DFT results

| Compound | Space group | Case | Method | Result |
|---|---|---|---|---|
| (110)-oriented Mg1 Rh1 Ru1 Si1 surface | F-43m | d_slab = 8.4 Å | DFT-r2SCAN | mean NN distance 2.504 Å; film thickness t from the outermost nuclear positions 7.154 Å; min. internuclear distance 2.450 Å |
| Cs2 Pd1 Te2 | Pbam | Ga_Pd center, 1 out of 8 | DFT-HSE06 | substitutional energy 1.85 eV |